Ni2SiGe in P4/mmm by r2SCAN (remark: doubtful) => Fermi velocity averaged over the Fermi surface 5.756 10⁵ m/s
WMoSb2I2 in P-6m2 by rev-vdW-DF2 => density 8.828 g/cm³, mean nearest-neighbor separation 2.803 Å, lattice parameter a 3.398 Å, length of lattice vector c 14.62 Å, average distance from the Sb site to its 3 nearest neighbors 2.797 Å
312 MAX phase Ti3C2Ge, [1-100] axis strained uniaxially by -3% by PBE => electronic DOS in a window of about ±0.4 eV centered on the Fermi energy 0.313 states/eV per atom
Bi2Te3 in R-3m, -2.25% biaxial strain in the (0001) plane, other dimensions held by PET-OMAD-S+D3(BJ) (machine-learned potential) => E(ε) − E(0) 9.526 meV atom⁻¹, average in-plane normal stress (+ tensile, − compressive) -2.302 GPa
InGa2P3 in Imm2, +2% biaxial strain in the (001) plane by PBEsol => lattice parameter a 4.015 Å, unit-cell parameter b 12.07 Å, length of lattice vector c 5.486 Å, density 4.338 g/cm³, mean nearest-neighbor separation 2.397 Å, shortest Ga–neighbor distance in the first coordination shell 2.371 Å
Pb2OS in No. 115 by LDA => enthalpy of formation -0.69 eV per atom
zirconium tantalum niobium nitride ZrTa2NbN4 in No. 65, P = 3 GPa by PBE => lattice parameter a 6.263 Å, unit-cell parameter b 8.879 Å, length of lattice vector c 3.157 Å, density 11.39 g/cm³, mean nearest-neighbor separation 2.213 Å
HCdOCl in P63mc, -1.2% uniaxial strain along [11-20] by PBE => lowest optical phonon frequency at Γ (imaginary shown as negative) 11.09 cm-1, direction-averaged optical dielectric constant 3.466, static refractive index n(0) averaged over directions 1.862
cubic silver oxide by PBEsol => lowest optical phonon frequency at Γ (imaginary shown as negative) 41.55 cm-1
wurtzite SnC in P63mc by GW (G0W0@PBE) => calculated direct gap Eg,dir 1.526 eV
indium gallium arsenide In3GaAs4 in No. 160 by PBE => lattice parameter a 4.305 Å, length of lattice vector c 42.16 Å, density 5.256 g/cm³, mean nearest-neighbor separation 2.606 Å, shortest Ga–neighbor distance in the first coordination shell 2.493 Å, longest Ga–X distance (X = first-shell neighbor) 2.595 Å
In8N7As in R3 by GFN1-xTB (tight binding) (remark: doubtful: it relaxed to a cell whose proportions differ from the given one's by over 8%) => volume 16.9 Å^3/atom
tin titanium oxide SnTi3O8 in No. 81 by BLYP => enthalpy of formation -2.77 eV per atom
Hf-Rh compound Hf2Rh in No. 140 by LDA => calculated band gap Eg 0.00 eV [experimental value: Hf2Rh (Ti2Ni type, Fd-3m): band gap 0 eV (a metal, no gap)]
La-Sn compound La2Sn in No. 194 by PBE (remark: without LO-TO splitting) => top zone-centre optical mode 128 cm-1
scandium indium nitride Sc2InN3 in No. 164 by LDA => bulk modulus 215 GPa
molybdenum tin sulfide MoSnS4, freestanding sheet, in the ZrSnS4 lattice by PBE => work function 5.80 eV
beryllium zinc oxide BeZnO2 in No. 12 by PBEsol => average distance from the Be site to its 6 nearest neighbors 1.917 Å
Si5C4Ge in I-4, -1% biaxial strain in the (001) plane by HSE06@PBE => calculated direct gap Eg,dir 1.670 eV
ZnPbSSe in No. 160 by PET-OMAD-S (machine-learned potential) => lowest optical phonon frequency at Γ (imaginary shown as negative) 28.96 cm-1
gallium aluminum nitride GaAlN2 in No. 156, ordered P3m1 structure with 17% unlike-atom pairs by PBE0@PBE => calculated band gap Eg 4.38 eV
strontium iron copper oxide Sr2FeCuO6 in No. 225, [111] axis strained uniaxially by +1.2% by PBEsol => lattice parameter a 7.626 Å, density 5.851 g/cm³, mean nearest-neighbor separation 2.033 Å, shortest Sr–neighbor distance in the first coordination shell 2.683 Å, longest Sr–X distance (X = first-shell neighbor) 2.716 Å
gallium aluminum arsenide Ga3AlAs4 in No. 156, P = 2 GPa by PBE => volume change -2.885 %
Zn4P2S in P4/mmm by PBE => volume 18.1 Å^3/atom